Computed values

Compound & System & Method & Remark & Result \\
\hline
gaseous Hf(NH2)3(NMe2) & name: triamido(dimethylamido)hafnium & binary-encounter-Bethe (BEB) theory on Hartree-Fock orbitals with an ωB97M-V threshold & not checked against measurements; Hartree-Fock's electronic state may differ from DFT's & Maxwellian electron-impact ionization rate coefficient at T$_{e}$ = 2 eV 7.2e-16 m³/s; Maxwellian electron-impact ionization rate coefficient at T$_{e}$ = 3 eV 4.8e-15 m³/s; Maxwellian electron-impact ionization rate coefficient at T$_{e}$ = 5 eV 2.8e-14 m³/s; Maxwellian electron-impact ionization rate coefficient at T$_{e}$ = 10 eV 1.4e-13 m³/s \\
freestanding HfO$_{2}$ membrane with (100) faces and 10 cation layers, derived from the tetragonal P42/nmc polymorph & pristine surface, indexed using lattice parameters 3.6, 3.6 and 5.2 Å & r2SCAN+rVV10 & the same calculation in HSE06 missed its lab check; it may have no barrier to the lower form; only metastable; the k-mesh can miss a band edge & bulk-referenced ionization potential (average of the two surfaces) 7.20 eV \\
gaseous InHI2 & name: hydridodiiodoindium & ωB97M-V without VV10//ωB97X-D3(BJ) & - & dipole moment 1.51 D \\
initially clean GaN(10$\bar{1}$0) with 1.0 adsorbed HF molecules per nm² & 0.99 nm² surface cell & r2SCAN+rVV10 & - & mean atoms-in-molecules (AIM) charge by Bader partitioning for added H with N coordination number 1 0.38 e; average H-N distance for added H with 1 bonded N neighbors 1.021 Å \\
CH$_{3}$CH(CH$_{3}$)NCHCHNH/NiSi(111) with mixed Ni/Si termination & - & RPBE//rev-vdW-DF2 & the same calculation in rev-vdW-DF2 missed its lab check; the surface itself rearranges & adsorption energy, with more negative values meaning stronger binding -1.89 eV; formation energy w.r.t. CH$_{4}$(g) + NH$_{3}$(g) + H$_{2}$(g) 5.41 eV \\
α-Al$_{2}$O$_{3}$(0001) with no adsorbates & reaction SiMe2(NMe2)2 → SiMe2(NMe2)* + NMe2* (dissociative adsorption), 1.37 nm² surface cell & RPBE//r2SCAN+rVV10 & not checked against measurements & adsorption energy before reaction (negative if bound) -0.46 eV; energy of reaction, from isolated reactants to product -0.68 eV; E$_{rxn}$ at the most stable site found (product vs. separated reactants) -0.96 eV \\
gas-phase electron-impact dissociative ionization SOF$_{3}$ + e⁻ → F⁺ + SOF$_{2}$ + 2e⁻ & - & PBE0-D3(BJ)//ωB97X-D3(BJ) & not checked against measurements & E$_{th}$ (thermochemical, 0 K) 18.52 eV \\
a-TiO$_{2}$ with a surface OH coverage of 4.1 per nm² & reaction O-H* + MoO2Br2 → O-MoO2Br* + HBr, lateral cell area 1.46 nm², under 10 Pa of gas & transition-state theory on optB88-vdW//r2SCAN+rVV10 & r2SCAN+rVV10 missed its lab check on sticking probabilities; a higher saddle may lie on the way; a lower path may exist; one patch of a glass that a learned potential made & log₁₀ of the net reaction rate per surface site (s⁻¹) at 150 °C, side reactions ignored 4.2; log₁₀ of the net reaction rate per surface site (s⁻¹) at 250 °C, side reactions ignored 4.1; log₁₀ of the net reaction rate per surface site (s⁻¹) at 350 °C, side reactions ignored 4.0; log₁₀ of the net reaction rate per surface site (s⁻¹) at 450 °C, side reactions ignored 3.8 \\
gas-phase oxidative-addition pathway from RhH(CO)$_{3}$ + HI to RhH$_{2}$I(CO)$_{3}$ & - & ωB97M-V//ωB97X-D3(BJ) & this method missed its lab check on activation energies; part of the path wasn't followed, so the barrier may be higher & ΔH‡(298 K) from separated reactants on the singlet surface -12.5 kJ mol⁻¹ \\
isolated system of one neutral sodium atom and one neutral germanium atom & spin-polarized (unrestricted), lowest state found & scalar-relativistic r2SCAN & - & excess of α over β electrons at an interatomic distance of 0.15 Å 1; excess of α over β electrons at an interatomic distance of 0.2 Å 1; excess of α over β electrons at an interatomic distance of 0.25 Å 1; excess of α over β electrons at an interatomic distance of 0.3 Å 1; excess of α over β electrons at an interatomic distance of 0.35 Å 1; excess of α over β electrons at an interatomic distance of 0.4 Å 1 \\
amorphous SiO$_{2}$ surface at a coverage of 4.1 OH per nm² & C atom (in a molecule with no bond to the surface; bonded to 2 H and 2 C; one of 2 alike) of intact adsorbed trimethyl(pyrrolidino)silane, adsorbate coverage of 0.69 per nm² & HSE06 ΔSCF on r2SCAN+rVV10 geometries & its lab check passed, but had no case like this; one small patch, and a learned potential made the glass; the surface is metastable, as it has a lower form; at best metastable, as a reacted form is lower & C 1s BE (vs. E$_{vac}$ of the adsorbate-free surface, one-point calibration to experiment) 290.17 eV \\
Sc at the Σ11 (113)[1$\bar{1}$0] symmetric tilt grain boundary of fcc Cu & area per solute atom of 0.85 nm² & r2SCAN meta-GGA & not checked against measurements & solute segregation energy at the fracture surface, lowest-energy site of both surfaces, relative to a substitutional site in bulk Cu (negative means attraction to the surface) -0.59 eV \\